Simulation summary

DFT (PBEsol) run on LiLuF4 in I41/a finished: density = 6.24 g/cm³; vs expt.: density = 6.186 g/cm³ (scheelite, 300 K)
DFT (r2SCAN) run on KPd3TlS2 in R-3m, No. 166 finished: density = 6.18 g/cm³, cohesive energy = 3.60 eV/atom, states at Fermi level = 0.40 per eV per atom
r²SCAN+D4 run on HfMoO4(TeO3) in P21/m, No. 11 finished: density = 4.93 g/cm³, energy above competing phases = 26 meV/atom
r²SCAN+D4 run on P2O2F4 in P-1, No. 2 finished: density = 2.42 g/cm³
r²SCAN+rVV10 run on SrHgF4 in Pmc21, No. 26 finished: density = 7.44 g/cm³, energy above competing phases = 7 meV/atom, cohesive energy = 4.00 eV/atom
DFT (PBE) run on Sc2FeRh5B2 in P4/mbm finished: density = 8.52 g/cm³, energy above competing phases = -7 meV/atom, cohesive energy = 6.15 eV/atom, states at Fermi level = 0.46 per eV per atom
r²SCAN+rVV10 run on YScSe3 in R3c, No. 161 finished: density = 4.72 g/cm³, energy above competing phases = 46 meV/atom, cohesive energy = 5.37 eV/atom
r²SCAN+U+rVV10 run on MnGaF5 in C2/c, No. 15 finished: density = 4.14 g/cm³, energy above competing phases = 16 meV/atom; vs expt.: MnGaF5 (α, MnCrF5 type, Cmmm): density = 4.09 g/cm³ (297 K)